When a neutral O vacancy (next to 1 Ti) in Pb2HfTiO6 (P4mm) (40-atom cell) is calculated with GGA-PBEsol, the calculated widest gap in the density of states around EF is 1.469 eV and the calculated energy of the lowest unoccupied state relative to the highest occupied state is 0.368 eV. When MoSeTe (Cm, no. 8) is calculated with rev-vdW-DF2, the a-axis length is 27.95 angstrom, the b-axis length is 3.425 angstrom, the unit cell dimension c is 5.928 angstrom, the ρ_calc is 7.247 g/cm3, the mean nearest-neighbour distance is 2.607 angstrom and the angle β between the conventional lattice vectors a and c is 102.2 degrees. When the (11-20) CaCd2As2 surface (P-3m1, no. 164) (6.7-Å-thick slab) is calculated with PBE+D3, the ionization potential (IP) is 4.41 eV. We ran SevenNet-0 (machine-learned potential) on ordered Ta0.5Nb1.5VC3 (C2/m, no. 12) and found that its E_form is -0.48 eV atom⁻¹. We ran r2SCAN+rVV10 on a nanosheet of ordered BiSbSe0.5Te2.5 (C2/m, no. 12) (1-layer-thick film) and found that its electron affinity (EA) is 4.30 eV. We ran GGA-PBE on the (110) TiWGe2Si2 surface (F222, no. 22) (4.1-Å-thick slab) and found that its near-Fermi-level density of states (DOS, window half-width ≈ 0.2 eV) is 0.548 states/eV per atom. When the Al_Si defect (next to 3 C) in Si3C (R3m, no. 160) (substituted fraction x = 1/21) is calculated with SCAN (remark: doubtful: it includes the strain energy of another functional's geometry), the energy of substitution is -1.47 eV. We ran HSE06 hybrid DFT on the (11-20) KO3Br surface (R3m, no. 160) (15.1-Å-thick slab) and found that its calculated band gap Eg is 5.64 eV.